DFT-PBE gives YSc2Al2GaN6 (space group C2, monoclinic) a Sc–neighbour distance averaged over the 6 closest atoms of 2.236 angstrom and an Al–neighbour distance averaged over the 6 closest atoms of 2.152 angstrom.